{"formula": "Si(111):F with one F per top Si", "case": "etch step ClF(g) → Cl (on the site's own Si) + F (on the site's own Si), with the surface's Si-Si (the named bond) and Si-F parted (the first reaction of ClF near the Si-Si back bond of (*Si)3SiF), 1.15 nm² cell", "xc": "HSE06-D3(BJ)//r2SCAN+rVV10", "remark": "r2SCAN+rVV10 missed its lab check on barriers; another bond may react more easily", "intrinsic activation energy (relative to the adsorbed reactant) [eV]": 0.86, "energy of the TS referenced to the separated reactants [eV]": 0.77, "reverse activation energy [eV]": 4.47, "maximum energy climb along the reaction path, from any state to a later one [eV]": 0.86}
{"formula": "α-cristobalite SiO2(101) with 4.9 single silanols per nm²", "case": "etch step (*O)3GeF + HF(g) → (*O)2GeF2 + *OH (HF breaking the Ge-O back bond; Ge in place of the reacting Si atom), 1.63 nm² cell", "xc": "RPBE//r2SCAN+rVV10", "remark": "r2SCAN+rVV10 missed its lab check on barriers; a lower path may exist", "energy barrier from the adsorbed reactants to the transition state [eV]": 1.51, "ΔE‡ measured from the separated reactants [eV]": 1.16, "reverse activation energy [eV]": 1.11}
{"formula": "Si(001)-2×1 with H background coverage around the reaction site and one Ge surface atom at the nearest like site not bonded to that site", "case": "reaction Cl* + H* → HCl(g) (recombinative desorption) at neighbouring atoms of two dimers in one row (Si-Cl and Si-H), 2.36 nm² cell", "xc": "HSE06-D3(BJ)//r2SCAN+rVV10 with a ωB97M-V cluster correction", "remark": "r2SCAN+rVV10 missed its lab check on barriers; a lower path may exist; the saddle may be that of another motion", "barrier height [eV]": 3.24, "reverse activation barrier measured from the adsorbed final state [eV]": 0.05, "overall reaction barrier, maximum energy rise from any state to a subsequent state, including product desorption [eV]": 3.24}
{"formula": "a-Si3N4 slab carrying 4.3 F and 4.3 NH per nm² of surface", "case": "etch step (*N)3SiF + H2O(g) → (*N)2SiF(OH) + *NH (H2O breaking the Si-N back bond), at the Si that starts bonded to F at 1.58, N at 1.73, N at 1.77 and N at 1.80 Å, whose 1.80 Å bond breaks, 1.16 nm² cell", "xc": "HSE06-D3(BJ)//r2SCAN+rVV10", "remark": "r2SCAN+rVV10 missed its lab check on barriers; a higher saddle may lie on the way; its edge-sharing tetrahedra may be unusually reactive; one patch of a glass that a learned potential made; one site of one small amorphous model; the surface is metastable, as it has a lower form", "energy barrier from the adsorbed reactants to the transition state [eV]": 0.95, "ΔE‡ measured from the separated reactants [eV]": 0.33, "reverse activation energy [eV]": 1.92}
{"formula": "Ge(111), with one Cl on each top Ge atom", "case": "etch step (*Ge)GeCl3 → *GeCl + GeCl2(g) (GeCl2 leaving; once the site has reacted with 2 HCl), 1.25 nm² cell", "xc": "RPBE//r2SCAN+rVV10", "remark": "r2SCAN+rVV10 missed its lab check on barriers; includes the strain of a crowded layer; its electronic state is in doubt", "activation energy barrier [eV]": -0.44, "reverse reaction barrier with the products still adsorbed [eV]": 0.98, "overall activation energy with desorption included, taken as the largest climb from any state to a later one [eV]": 0.00}